Simulation summary

Within MACE-MPA-0 (machine-learned potential), orthorhombic Ba<sub>3</sub>SrSn<sub>4</sub>O<sub>12</sub> (space group No. 25) ([100] axis strained uniaxially by -1.2%) is found to have a mean atomic volume of 14.4 A^3/atom. Within SevenNet-l3i5 (machine-learned potential), trigonal LaYO<sub>3</sub> (lanthanum yttrium oxide) (space group No. 156) is found to have a mean atomic volume of 15.3 A^3/atom.